Task: estimate the r2SCAN meta-GGA result for a neutral Cu interstitial in Y5AgCu2 (I4/mcm) (32-atom cell).
Answer: density of electronic states g(E) within roughly 0.4 eV on either side of the Fermi level 1.038 states/eV per atom

Q: What does r2SCAN meta-GGA give for a neutral vacant vanadium site in ScV2B6 (P6/mmm) (27-atom cell)?
A: The density of electronic states g(E) within roughly 0.4 eV on either side of the Fermi level is 0.227 states/eV per atom.

Task: estimate the r2SCAN+rVV10 result for delafossite PdCoO2 (R-3m).
Answer: density of electronic states g(E) within roughly 0.4 eV on either side of the Fermi level 0.167 states/eV per atom

Task: estimate the DFT (PBEsol) result for neutral Se on the Te site in Sc4TeSe3 (Pmmm) (32-atom cell).
Answer: density of electronic states g(E) within roughly 0.4 eV on either side of the Fermi level 0.629 states/eV per atom

Task: estimate the HISS result for Sn substituting for Al in MnAl2Si (P63/mmc) (1 in 16).
Answer: density of electronic states g(E) within roughly 0.4 eV on either side of the Fermi level 0.253 states/eV per atom

Q: What does MS0 give for Au at the Mg position in MgScZnIn (F-43m) (1 in 8)?
A: The density of electronic states g(E) within roughly 0.4 eV on either side of the Fermi level is 0.350 states/eV per atom.

Q: What does r2SCAN meta-GGA give for vanadium at the Hf position (9-fold site) in Hf2MoPtSi2 (Pmn2_1) (1 in 8)?
A: The density of electronic states g(E) within roughly 0.4 eV on either side of the Fermi level is 0.495 states/eV per atom.

Q: What does DFT (PBEsol) give for YMn2Pd9 (P4/mmm) (remark: not the ground state)?
A: The density of electronic states g(E) within roughly 0.4 eV on either side of the Fermi level is 0.818 states/eV per atom, the spin polarisation in the vicinity of the Fermi level is 5.18 % and the maximum local spin moment is 3.899 Bohr magnetons.

Q: What does OFR2 give for Na2NbF6 (P4_2/mnm)?
A: The density of electronic states g(E) within roughly 0.4 eV on either side of the Fermi level is 0.898 states/eV per atom.

Task: estimate the DFT-LDA result for Ca2MgCu4Si3 (P-4m2).
Answer: density of electronic states g(E) within roughly 0.4 eV on either side of the Fermi level 0.394 states/eV per atom

Task: estimate the r2SCAN meta-GGA result for Sr3Pt4Ga7 (P-1).
Answer: density of electronic states g(E) within roughly 0.4 eV on either side of the Fermi level 0.397 states/eV per atom

Q: What does DFT (PBEsol) give for In at the Ga position (9-fold site) in Nb5Ga4 (P6_3/mcm) (1 in 16)?
A: The density of electronic states g(E) within roughly 0.4 eV on either side of the Fermi level is 0.503 states/eV per atom.